r2SCAN+rVV10 predicts that orthorhombic Ba5As2O2 in Fmmm has a minimum barium–oxygen bond distance d_min of 2.55 Å and a minimum barium–arsenic bond distance d_min of 3.21 Å.

r2SCAN predicts that rhombohedral Y3Ir2 in R-3c has a minimum yttrium–iridium bond distance d_min of 2.80 Å.

r2SCAN gives tetragonal TiVMo6 in P4/mmm a nearest-neighbour spacing d(Mo–Mo) of 2.69 Å, a minimum vanadium–molybdenum bond distance d_min of 2.69 Å and a minimum titanium–molybdenum bond distance d_min of 2.72 Å.

r2SCAN predicts that monoclinic Hf3Au2Zn4 in C2/m has a nearest-neighbour spacing d(Zn–Zn) of 2.49 Å, a minimum gold–zinc bond distance d_min of 2.59 Å and a minimum hafnium–zinc bond distance d_min of 2.88 Å.

r2SCAN predicts that tetragonal Pb2TiGeO6 in P4mm has a minimum germanium–oxygen bond distance d_min of 1.74 Å, a minimum titanium–oxygen bond distance d_min of 1.74 Å and a minimum lead–oxygen bond distance d_min of 2.50 Å.

r2SCAN gives cubic CaScPdPt in F-43m a minimum calcium–palladium bond distance d_min of 2.92 Å, a minimum calcium–platinum bond distance d_min of 2.92 Å and a minimum scandium–palladium bond distance d_min of 2.92 Å.

r2SCAN+rVV10 gives monoclinic K3BiBr6 in P21/c a minimum bismuth–bromine bond distance d_min of 2.86 Å and a minimum potassium–bromine bond distance d_min of 3.18 Å.

r2SCAN gives orthorhombic Sc4IrAl3 in Pmmm a minimum scandium–iridium bond distance d_min of 2.77 Å and a minimum scandium–aluminum bond distance d_min of 2.87 Å.

r2SCAN+rVV10 predicts that triclinic Rb2KPaI8 in P-1 has a minimum protactinium–iodine bond distance d_min of 2.93 Å, a minimum potassium–iodine bond distance d_min of 3.33 Å and a minimum rubidium–iodine bond distance d_min of 3.51 Å.

r2SCAN gives trigonal Sc2ZrN3 in P-3m1 a minimum scandium–nitrogen bond distance d_min of 2.25 Å and a minimum zirconium–nitrogen bond distance d_min of 2.27 Å.

r2SCAN predicts that Au6In2Si in R-3m has a minimum gold–silicon bond distance d_min of 2.49 Å and a minimum indium–silicon bond distance d_min of 2.85 Å.

r2SCAN predicts that hexagonal SrLaGa4 in P6/mmm has a nearest-neighbour spacing d(Ga–Ga) of 2.49 Å, a minimum lanthanum–gallium bond distance d_min of 3.31 Å and a minimum strontium–gallium bond distance d_min of 3.48 Å.

r2SCAN gives orthorhombic CaIrGaAl3 in Pmma a minimum iridium–aluminum bond distance d_min of 2.37 Å, a minimum iridium–gallium bond distance d_min of 2.71 Å and a minimum calcium–iridium bond distance d_min of 2.94 Å.

r2SCAN predicts that tetragonal Sr2MnRh3Ge4 in P-4m2 has a minimum rhodium–germanium bond distance d_min of 2.49 Å, a minimum manganese–germanium bond distance d_min of 2.53 Å and a minimum strontium–germanium bond distance d_min of 3.29 Å.

r2SCAN gives La3Mg3IrPd2 in P-62m a minimum magnesium–iridium bond distance d_min of 2.76 Å, a minimum magnesium–palladium bond distance d_min of 3.00 Å and a minimum lanthanum–iridium bond distance d_min of 3.09 Å.

r2SCAN predicts that Ca8In2Ge in C2/m has a minimum calcium–germanium bond distance d_min of 3.06 Å and a minimum calcium–indium bond distance d_min of 3.20 Å.

r2SCAN+rVV10 gives C8H6O4 in P-1 a minimum hydrogen–oxygen bond distance d_min of 1.02 Å, a minimum carbon–hydrogen bond distance d_min of 1.08 Å, a minimum carbon–oxygen bond distance d_min of 1.24 Å and a nearest-neighbour spacing d(C–C) of 1.37 Å.

r2SCAN predicts that tetragonal Zr4Cu3Zn in P4/mmm has a minimum zirconium–copper bond distance d_min of 2.83 Å and a minimum zirconium–zinc bond distance d_min of 2.86 Å.

r2SCAN+U gives AgNiNpO6 in P-31c a minimum nickel–oxygen bond distance d_min of 1.99 Å, a minimum neptunium–oxygen bond distance d_min of 2.01 Å and a minimum silver–oxygen bond distance d_min of 2.22 Å.

r2SCAN gives Ca3Rh2P2 in Pbcm a minimum rhodium–phosphorus bond distance d_min of 2.38 Å, a minimum calcium–phosphorus bond distance d_min of 2.89 Å and a minimum calcium–rhodium bond distance d_min of 2.91 Å.

r2SCAN gives cubic LaIrSi in P213 a minimum iridium–silicon bond distance d_min of 2.33 Å and a minimum lanthanum–iridium bond distance d_min of 3.14 Å.

r2SCAN gives AcMg2H7 in P41212 a minimum magnesium–hydrogen bond distance d_min of 1.90 Å and a minimum actinium–hydrogen bond distance d_min of 2.47 Å.

r2SCAN+rVV10 gives monoclinic CH8N3O4PS in C2/c a minimum hydrogen–oxygen bond distance d_min of 1.00 Å, a minimum hydrogen–nitrogen bond distance d_min of 1.01 Å, a minimum carbon–nitrogen bond distance d_min of 1.33 Å, a minimum phosphorus–oxygen bond distance d_min of 1.51 Å and a minimum carbon–sulfur bond distance d_min of 1.70 Å.

r2SCAN predicts that trigonal NaTb(SO4)2·H2O in P3121 has a minimum hydrogen–oxygen bond distance d_min of 0.96 Å, a minimum sulfur–oxygen bond distance d_min of 1.47 Å, a minimum sodium–oxygen bond distance d_min of 2.37 Å and a minimum terbium–oxygen bond distance d_min of 2.37 Å.